First-principles data

Calculations on Ba2Mg3 in #43 with r²SCAN yield an average volume of barium atoms by Bader partitioning of 37.5 Å³ and an average volume of magnesium atoms by Bader partitioning of 40.9 Å³. Calculations on Na5V3F14 in #66 with r2SCAN+U yield an average volume of sodium atoms by Bader partitioning of 8.8 Å³, an average volume of vanadium atoms by Bader partitioning of 7.7 Å³ and an average volume of fluorine atoms by Bader partitioning of 14.8 Å³. Calculations on Zr6RhGa in R-3 with r²SCAN yield an average volume of zirconium atoms by Bader partitioning of 18.5 Å³, an average volume of rhodium atoms by Bader partitioning of 27.6 Å³ and an average volume of gallium atoms by Bader partitioning of 24.9 Å³. Calculations on Na6Hg3F14 in P3 with r²SCAN yield an average volume of sodium atoms by Bader partitioning of 8.2 Å³, an average volume of mercury atoms by Bader partitioning of 19.8 Å³ and an average volume of fluorine atoms by Bader partitioning of 16.8 Å³. Calculations on BeHBr in #36 with r2SCAN+rVV10 yield an average volume of beryllium atoms by Bader partitioning of 2.0 Å³, an average volume of hydrogen atoms by Bader partitioning of 10.6 Å³ and an average volume of bromine atoms by Bader partitioning of 36.3 Å³. With r2SCAN+U, we obtain for LuVO3 perovskite an average volume of lutetium atoms by Bader partitioning of 11.5 Å³, an average volume of vanadium atoms by Bader partitioning of 7.7 Å³ and an average volume of oxygen atoms by Bader partitioning of 11.8 Å³. Calculations on Sr3Si2 in #127 with r²SCAN yield an average volume of strontium atoms by Bader partitioning of 23.8 Å³ and an average volume of silicon atoms by Bader partitioning of 41.0 Å³. Calculations on CaIrSn3 in #107 with r²SCAN yield an average volume of calcium atoms by Bader partitioning of 16.1 Å³, an average volume of iridium atoms by Bader partitioning of 28.8 Å³ and an average volume of tin atoms by Bader partitioning of 26.9 Å³. Calculations on Cs2Mg3F8 in #12 with r²SCAN yield an average volume of cesium atoms by Bader partitioning of 35.9 Å³, an average volume of magnesium atoms by Bader partitioning of 4.6 Å³ and an average volume of fluorine atoms by Bader partitioning of 16.3 Å³. Calculations on Y2MoMnSi2C in #8 with r²SCAN yield an average volume of yttrium atoms by Bader partitioning of 14.9 Å³, an average volume of molybdenum atoms by Bader partitioning of 17.4 Å³, an average volume of manganese atoms by Bader partitioning of 13.1 Å³, an average volume of silicon atoms by Bader partitioning of 21.8 Å³ and an average volume of carbon atoms by Bader partitioning of 14.6 Å³. With r²SCAN, we obtain for MgRuGe4 in #140 an average volume of magnesium atoms by Bader partitioning of 5.6 Å³, an average volume of ruthenium atoms by Bader partitioning of 18.4 Å³ and an average volume of germanium atoms by Bader partitioning of 19.4 Å³. Calculations on Sr2Cu3O4I2 in I4/mmm with r2SCAN+U yield an average volume of strontium atoms by Bader partitioning of 17.6 Å³, an average volume of copper atoms by Bader partitioning of 12.4 Å³, an average volume of oxygen atoms by Bader partitioning of 13.8 Å³ and an average volume of iodine atoms by Bader partitioning of 46.8 Å³. Calculations on RbBaF6 in #200 with r²SCAN yield an average volume of rubidium atoms by Bader partitioning of 24.6 Å³, an average volume of barium atoms by Bader partitioning of 21.7 Å³ and an average volume of fluorine atoms by Bader partitioning of 14.8 Å³. With r²SCAN, we obtain for Ag3Zn2F8 in #12 an average volume of silver atoms by Bader partitioning of 17.1 Å³, an average volume of zinc atoms by Bader partitioning of 9.1 Å³ and an average volume of fluorine atoms by Bader partitioning of 14.3 Å³. With r2SCAN+rVV10, we obtain for CaLaAuTe3 in #12 an average volume of calcium atoms by Bader partitioning of 15.4 Å³, an average volume of lanthanum atoms by Bader partitioning of 22.7 Å³, an average volume of gold atoms by Bader partitioning of 28.0 Å³ and an average volume of tellurium atoms by Bader partitioning of 41.3 Å³. With r²SCAN, we obtain for BeInF5 in #15 an average volume of beryllium atoms by Bader partitioning of 1.3 Å³, an average volume of indium atoms by Bader partitioning of 11.1 Å³ and an average volume of fluorine atoms by Bader partitioning of 16.4 Å³. With r²SCAN, we obtain for La2YB10O19 in #5 an average volume of lanthanum atoms by Bader partitioning of 18.6 Å³, an average volume of yttrium atoms by Bader partitioning of 17.1 Å³, an average volume of boron atoms by Bader partitioning of 1.4 Å³ and an average volume of oxygen atoms by Bader partitioning of 14.0 Å³. Calculations on BaRh2GaAs in #107 with r²SCAN yield an average volume of barium atoms by Bader partitioning of 26.3 Å³, an average volume of rhodium atoms by Bader partitioning of 19.9 Å³, an average volume of gallium atoms by Bader partitioning of 19.2 Å³ and an average volume of arsenic atoms by Bader partitioning of 21.6 Å³. Calculations on Ca6Sn2NS in #225 with r2SCAN+rVV10 yield an average volume of calcium atoms by Bader partitioning of 15.2 Å³, an average volume of tin atoms by Bader partitioning of 59.6 Å³, an average volume of nitrogen atoms by Bader partitioning of 19.3 Å³ and an average volume of sulfur atoms by Bader partitioning of 29.9 Å³. Calculations on Pb3I4Br2 in #166 with r2SCAN+rVV10 yield an average volume of lead atoms by Bader partitioning of 26.4 Å³, an average volume of iodine atoms by Bader partitioning of 49.2 Å³ and an average volume of bromine atoms by Bader partitioning of 40.0 Å³. With r2SCAN+rVV10, we obtain for NaTlAg2Cl6 in #146 an average volume of sodium atoms by Bader partitioning of 9.1 Å³, an average volume of thallium atoms by Bader partitioning of 17.8 Å³, an average volume of silver atoms by Bader partitioning of 20.0 Å³ and an average volume of chlorine atoms by Bader partitioning of 29.2 Å³. With r²SCAN, we obtain for CaRhGa5 in #123 an average volume of calcium atoms by Bader partitioning of 12.5 Å³, an average volume of rhodium atoms by Bader partitioning of 20.1 Å³ and an average volume of gallium atoms by Bader partitioning of 18.9 Å³. With r²SCAN, we obtain for Mg14ZnIn in #123 an average volume of magnesium atoms by Bader partitioning of 17.7 Å³, an average volume of zinc atoms by Bader partitioning of 47.4 Å³ and an average volume of indium atoms by Bader partitioning of 55.9 Å³. Calculations on CaMn2AsO4 in #5 with r2SCAN+U yield an average volume of calcium atoms by Bader partitioning of 12.1 Å³, an average volume of manganese atoms by Bader partitioning of 11.2 Å³, an average volume of arsenic atoms by Bader partitioning of 16.6 Å³ and an average volume of oxygen atoms by Bader partitioning of 14.3 Å³. Calculations on Y12Co6Ag in #204 with r²SCAN yield an average volume of yttrium atoms by Bader partitioning of 20.3 Å³, an average volume of cobalt atoms by Bader partitioning of 25.9 Å³ and an average volume of silver atoms by Bader partitioning of 42.5 Å³. With r2SCAN+rVV10, we obtain for Cs2Au3Sb4 in #69 an average volume of cesium atoms by Bader partitioning of 38.5 Å³, an average volume of gold atoms by Bader partitioning of 29.1 Å³ and an average volume of antimony atoms by Bader partitioning of 35.4 Å³. Calculations on La2Pd5Ga5 in #47 with r²SCAN yield an average volume of lanthanum atoms by Bader partitioning of 21.5 Å³, an average volume of palladium atoms by Bader partitioning of 19.0 Å³ and an average volume of gallium atoms by Bader partitioning of 16.5 Å³. With r2SCAN+rVV10, we obtain for Cs2SrCeSe4 in #10 an average volume of cesium atoms by Bader partitioning of 39.0 Å³, an average volume of strontium atoms by Bader partitioning of 19.6 Å³, an average volume of cerium atoms by Bader partitioning of 20.2 Å³ and an average volume of selenium atoms by Bader partitioning of 40.2 Å³. Calculations on La3MgGa2 in #164 with r²SCAN yield an average volume of lanthanum atoms by Bader partitioning of 26.8 Å³, an average volume of magnesium atoms by Bader partitioning of 21.8 Å³ and an average volume of gallium atoms by Bader partitioning of 33.3 Å³. Calculations on Hf4Ru3Rh in Pmmm with r²SCAN yield an average volume of hafnium atoms by Bader partitioning of 12.9 Å³, an average volume of ruthenium atoms by Bader partitioning of 21.0 Å³ and an average volume of rhodium atoms by Bader partitioning of 20.8 Å³. Calculations on In2RuI8 in #12 with r2SCAN+rVV10 yield an average volume of indium atoms by Bader partitioning of 21.7 Å³, an average volume of ruthenium atoms by Bader partitioning of 16.9 Å³ and an average volume of iodine atoms by Bader partitioning of 45.9 Å³. With r²SCAN, we obtain for CaYPt10 in #47 an average volume of calcium atoms by Bader partitioning of 13.2 Å³, an average volume of yttrium atoms by Bader partitioning of 15.0 Å³ and an average volume of platinum atoms by Bader partitioning of 18.9 Å³.